{"compound": "zinc blende GaAs", "space_group": "F-43m, no. 216", "system": "Ga-on-As antisite paired with a Ga-on-As antisite, charge -1, spin 1/2, about C1 symmetry, nucleus: Ga with 3 As at 2.45 Å and 1 Ga at 2.55 Å, 2.55 Å from the atom with the most spin", "method": "r²SCAN on HSE06 geometries", "remark": "sensitive to the k-mesh", "Voronoi spin population of the atom [electrons]": 0.165}
{"compound": "cleavage of the Ge–H bond in the Ge(GeH3)(SiH3)2–H cluster model of SiGe by HF2⁻ in aqueous solution", "system": "adduct-free direct pathway, 1 M etchant, 3 added explicit waters", "method": "ωB97M-V/SMD//B3LYP-D4", "remark": "this method missed its lab check", "electronic energy of the pre-reaction complex with respect to the separated reactants [kJ/mol]": -25.3, "electronic energy of the transition state relative to the separated reactants (Ge-F forms, Ge-H breaks and H transfer) [kJ/mol]": 83.2, "electronic energy ΔE of the product complex referenced to the free reactants [kJ/mol]": -14.7}
{"compound": "fluorinated wurtzite ZnO(10-10) (F coverage 11.9 nm⁻²)", "system": "surface Zn atom (bonded to 2 O and 2 F, and to Cl of the adsorbate; 2.6 Å below the adsorbate-free surface's top heavy atom) beside intact adsorbed MoO2Cl2, at a coverage of 0.75/nm²", "method": "PBEsol ΔSCF on r²SCAN+rVV10 geometries", "remark": "its lab check passed, but had no case like this; the surface is metastable, as it has a lower form; partly dissociated, with a bond stretched by over 18%; at best metastable, as a reacted form is lower; a bond of the surface opens", "Zn 2p3/2 core-level shift with respect to the substrate line [eV]": 0.47}
{"compound": "HfSi2", "space_group": "Cmcm, no. 63", "system": "free-standing [100] nanowire (d = 1.48 nm), modeled as a periodic Hf13Si26 cell of 39 atoms", "method": "RPBE on rescaled r²SCAN geometries", "remark": "this method missed its lab check on elements' work functions; partly reconstructed from the ideal cut", "electron work function [eV]": 3.94}
{"compound": "Mo", "space_group": "Im-3m, no. 229", "system": "pair of substitutional silicon (replacing molybdenum) and interstitial carbon atoms, supercell, N_sites = 108", "method": "PBEsol on rescaled r²SCAN geometries", "remark": "not checked against measurements; the interaction reaches far, so further shells and periodic images may matter", "binding energy of the lowest-energy configuration found (positive = attractive) [eV]": 0.638}
{"compound": "amorphous phase of In-Ga-Zn-O with 1:2:1 cation stoichiometry", "system": "O atom (bonded to 1 In and 2 Ga; 2.84 Å from the defect) at an O vacancy with one H 3.9 Å away (charge -1; as H on metal; the missing O was bonded to 1 In, 2 Ga and 1 Zn; the metals nearest to the vacant site are Ga at 1.8 Å, In at 2.0 Å, In at 2.2 Å, Zn at 2.5 Å and In at 3.2 Å)", "method": "DFT-r2SCAN", "remark": "such values missed their lab check; a learned potential made the glass; the structure isn't a minimum in HSE06; metals trap two of the electrons, and in HSE06 such forms are almost never as stable as charge +1", "¹⁷O QCC (C_Q) [MHz]": 4.94, "quadrupolar asymmetry parameter η_Q": 0.74}
{"compound": "amorphous Al2O3 sandwiched between TiN(001) electrodes with 5.2 additional O atoms/nm²", "system": "Al atom (bonded to 3 O at 1.75 to 1.86 Å and 1 N at 1.83 Å; bonded to the added N; 2.9 Å into the amorphous Al2O3 from the electrode's outer plane) at N on O's site (1.9 Å into the amorphous Al2O3 from the electrode's outer plane) in a stack", "method": "PBEsol ΔSCF on r²SCAN geometries", "remark": "atoms' shifts narrowly missed their lab check; one small model of the interface; the stack has a lower, rebuilt form; the oxide's binding energies are probably too high", "Al 2p CEBE (zero at E_F, scale calibrated to one measured line) [eV]": 73.65}
{"compound": "amorphous Ga-Zn mixed oxide with a molar Ga-to-Zn ratio of 2:1", "system": "Ga atom (bonded to 4 O at 1.81 to 1.91 Å) (the higher in coupling of 2 such), defect-free, melt-quenched sample 7", "method": "LAK on r²SCAN geometries", "remark": "such values missed their lab check; a learned potential made the glass", "gallium-71 quadrupolar coupling C_Q [MHz]": 15.2}